Simulation summary

LaNi2In [P63/mmc] | PBEsol | lowest zone-centre optic mode frequency (negative when imaginary) 56.54 1/cm
I₂S₂Zr [P-1, #2], neutral missing I atom (site 2 of 2), 30-atom supercell | GW (G0W0@r2SCAN) | theoretical maximum bandgap in the neighbourhood of the Fermi energy 1.197 eV | theoretical energy of the lowest unoccupied state relative to the highest occupied state 1.160 eV
Nb3ON2 [P4/mmm] | MACE-MPA-0 (machine-learned potential) (remark: doubtful: the cell and its end members may not have kept one structure) | excess enthalpy over a mechanical mixture of Pm-3m NbO and Pm-3m NbN 36.80 meV/atom
barium zirconium oxide (BaZrO₃) [I4/mcm, #140], C replacing O (6-fold site), 4.17% C doping | LMBJ | theoretical maximum bandgap in the neighbourhood of the Fermi energy 2.852 eV | theoretical energy of the lowest unoccupied state relative to the highest occupied state 2.852 eV; vs observed: undoped BaZrO3 (cubic perovskite, Pm-3m): band gap = 5.33 eV
HfMo₈Nb₂ [C2/m, #12], (001) face, 20.6 Å slab | r²SCAN | near-Fermi-level density of states (DOS, window half-width ≈ 0.2 eV) 0.674 states/eV per atom
D022 VAl3 [I4/mmm], Rh substituting for V, 1 in 9 | HSE06 | energy of substitution -0.5 eV
AsC₄Nb₈PZn₂ [Imm2, #44] | PBEsol | formation enthalpy -0.6 eV per atom
In4Al3As4Sb3 [R3m], neutral As vacancy (site 1 of 4), 42-atom cell, from the pure elements | mBEEF (remark: doubtful: it includes the strain energy of another functional's geometry) | defect formation energy 2.5 eV